First-principles data

AM05 predicts that Hf substituting for Sc (Hf$_{Sc}$) in Sc4 Zr1 in C2/m (site fraction 1/24) has a density of states within about 0.4 eV of the Fermi level of 1.563 states/eV per atom.

DFT (PBEsol) gives a neutral native Ga interstitial (Ga$_{i}$) in Cu3 Ga4 Ir1 Sr2 in P$\bar{4}$m2 (pure-element reservoirs, 30-atom supercell) a formation energy of 1.22 eV.

HISS gives a (10$\bar{1}$0)-oriented Ba3 Bi2 Na3 P1 surface in P$\bar{6}$2m (film 14.5 angstroms in thickness) a calculated smallest direct gap of 0.879 eV.

PET-OMAD-S (machine-learned potential) gives La substituting for Sr (La$_{Sr}$) in Ni4 Sb4 Sr3 in I$\bar{4}$2m (site fraction 1/9) a substitution energy of -0.30 eV.

PET-OMat-S+D3(BJ) (machine-learned potential) predicts that La8 S1 Te11 in C2 has a transverse speed of sound in a polycrystal of 1.621 km/s and an elastic Debye temperature of 159.2 K.

DFT (r2SCAN) gives the (10-11) surface of Y2C electride in R-3m (6.1 Å film) a surface energy of 1.26 J/m2.

SOGGA gives a neutral native Pt interstitial (Pt$_{i}$) in Ba2 Ge1 Pt6 Sn1 in C2/m (30-atom supercell) a density of states within about 0.4 eV of the Fermi level of 0.390 states/eV per atom.

HISS gives a (100)-oriented Co2 Ni8 Zn1 surface in C2/m (film 6.1 angstroms in thickness) a calculated band gap of 0.00 eV.